Computed values

Calculations on single Sb atom on unsupported 1H-phase MoS2 monolayer with one substitutional O at an upper-face S site (where it lands from above) with r²SCAN+rVV10 yield a Bader charge of Sb of 0.17 e, a Hirshfeld moment of Sb of 2.56 μB, a net spin moment of 3 μB and a shortest Sb-O distance of 2.89 Å.